Computed values

Formula & Space group & System & Theory & Result \\
\hline
InPSeZn & R3m & - & DFT-PBEsol & calculated Eg (direct) 0.767 eV \\
Fe4Ge4SrZr & C2/m & no spin & DFT-PBEsol & calculated band-gap energy 0.00 eV \\
As2AuK4Rb & R-3m & - & AM05 & calculated Eg (direct) 0.945 eV \\
Cu2NaS4V & P-42m & - & DFT (LDA) & calculated Eg (direct) 1.058 eV \\